Computed values

compound & symmetry & case & method & specific surface energy [J/m^2] \\
\hline
face-centered cubic elemental rhodium(001) surface & - & 17.2 Å thick film & MEAM (force field) & 2.91 \\
NaKSe(110) surface & F$\bar{4}$3m, #216 & 10.3 Å thick film & SevenNet-0 (machine-learned potential) & 0.20 \\